Crystal, Symmetry, System, Method, Average DOS within approximately ±0.2 eV of the Fermi level [states/eV per atom]
SnMoS4, "P3m1, trigonal", at 4 GPa, LDA, 0.200